Computed values

We ran r²SCAN on Hf₂ZnC(001) in Cmcm, #63 (film 8.9 angstroms in thickness) and found that its work function is 4.00 eV.

We ran r²SCAN on Nb₂Ni₂GeSi(110) in Pmc2₁, #26 (film 9.8 angstroms in thickness) and found that its work function is 3.61 eV.